Simulation summary

| Compound | Symmetry | Case | Theory | Result |
|---|---|---|---|---|
| ordered Cd0.6Hg0.4Se | R3m | (10-10)-plane biaxial strain: -1% | hybrid DFT (HSE06) | calculated direct band gap 0.656 eV |
| Sn3TeS2Se3 | P3m1 | on the lattice of Pt3TeS2Se3 | r2SCAN+rVV10 | calculated Eg 0.00 eV |
| Sr2LaNi | P4mm | - | DFT (LDA) | calculated Eg 0.00 eV |
| Hf2Zn2Sn | Cmmm | - | hybrid DFT (HSE06) | enthalpy of formation -0.28 eV atom⁻¹ |